At the r2SCAN ΔSCF on r2SCAN+rVV10 geometries level, a surface Ru atom (bonded to H and 12 Ru; 2.1 Å below the adsorbate-free surface's top heavy atom; one of 3 alike) beside adsorbed atomic Cl on Ru(0001), with a full layer of H in fcc hollows (coverage 0.99 per nm²) shows a core-level Ru 3d5/2 binding energy (from the Fermi level, calibrated to one measured line) of 280.07 eV, a core-level Ru 3d5/2 binding-energy shift (relative to the substrate's own line) of 0.08 eV, an initial-state part of the Ru 3d5/2 shift (relative to the substrate's own line) of 0.11 eV and a final-state (screening) part of the Ru 3d5/2 shift (relative to the substrate's own line) of -0.03 eV.